DFT results

ordered MgPbTe0.75S0.25Se (P1)
functional: DFT-HSE06
average nearest-neighbor distance around Te (CN = 6): 3.067 Å

ordered PbSe0.375Te0.5S0.125 (Pm)
functional: DFT-r2SCAN
average nearest-neighbor distance around Te (CN = 6): 3.223 Å
average nearest-neighbor distance around S (CN = 6): 3.101 Å

ordered SnCd3Te0.5S0.5Se3 (Amm2)
functional: DFT-r2SCAN
average nearest-neighbor distance around Te (CN = 6): 3.002 Å

Pb5STe3Se (Imm2)
functional: DFT-HSE06
average nearest-neighbor distance around Te (CN = 6): 3.221 Å

ordered BiAsSe2Te0.75S0.25 (Pm)
functional: rev-vdW-DF2
average nearest-neighbor distance around Te (CN = 6): 3.107 Å
average nearest-neighbor distance around S (CN = 6): 2.974 Å

MnSe3Sn4Te2 (Cm)
functional: DFT-r2SCAN
average nearest-neighbor distance around Te (CN = 6): 3.096 Å
average nearest-neighbor distance around Se (CN = 6): 3.024 Å

Ca3P3S2TeY3 (Cm)
functional: DFT-HSE06
average nearest-neighbor distance around Te (CN = 6): 3.063 Å
average nearest-neighbor distance around S (CN = 6): 2.938 Å

Ba4Pd2TeS (Imma)
functional: DFT-HSE06
average nearest-neighbor distance around Te (CN = 6): 3.342 Å

La4PtSSeTe (Imma)
functional: DFT-r2SCAN
average nearest-neighbor distance around Te (CN = 6): 3.090 Å

ordered CdS0.2Te0.6Se0.2 (Cm)
functional: DFT-r2SCAN
average nearest-neighbor distance around Te (CN = 6): 3.030 Å
average nearest-neighbor distance around Se (CN = 6): 2.905 Å

Al5AsTe2Se2 (Immm)
functional: DFT-PBEsol
average nearest-neighbor distance around Te (CN = 6): 2.831 Å

Mg2Pb6Te5SSe2 (P1)
functional: DFT-PBEsol
average nearest-neighbor distance around Te (CN = 6): 3.155 Å

Sr3SeTeS (C2/m)
functional: DFT-HSE06
average nearest-neighbor distance around Te (CN = 6): 3.238 Å
average nearest-neighbor distance around S (CN = 6): 3.131 Å

I6SeSr6Te2 (C2/m)
functional: HSE06+D3
average nearest-neighbor distance around Te (CN = 6): 3.329 Å
average nearest-neighbor distance around Se (CN = 6): 3.222 Å

Cd3S2SeSnTe (Pmm2)
functional: DFT-r2SCAN
average nearest-neighbor distance around Te (CN = 6): 2.955 Å

SnGe3STeSe2 (Pm)
functional: DFT-PBEsol
average nearest-neighbor distance around Te (CN = 6): 2.930 Å
average nearest-neighbor distance around Se (CN = 6): 2.869 Å

FeSb3Se2Te2Y8 (C2/m)
functional: DFT-r2SCAN
average nearest-neighbor distance around Te (CN = 6): 3.198 Å
average nearest-neighbor distance around Se (CN = 6): 3.000 Å

Sr8Te3Se3 (C2/m)
functional: DFT-r2SCAN
average nearest-neighbor distance around Te (CN = 6): 3.274 Å
average nearest-neighbor distance around Se (CN = 6): 3.202 Å

ordered Na2AlScTe1.5Se2.5 (Cm)
functional: DFT-HSE06
average nearest-neighbor distance around Te (CN = 6): 2.942 Å
average nearest-neighbor distance around Se (CN = 6): 2.910 Å